ZrSn<sub>2</sub>S<sub>5</sub>Se [Cm] by PET-OMat-S+D3(BJ) (machine-learned potential) → bulk modulus 32 GPa